Crystal  System  Theory  Remark  Binding energy (positive if bound) relative to interstitial H 4.3 Å into the β-Ga2O3 (Fermi level at mid-gap of β-Ga2O3) [eV]
C on O's site with added H near the interface of amorphous Al2O3 on β-Ga2O3(-201)  0.8 Å from interface 1 on the β-Ga2O3 side  DFT (r2SCAN)  one site in one model; includes a wider rearrangement of the stack; the passivant doesn't stay bonded at the defect; an unsure charge correction; not checked against measurements  -0.16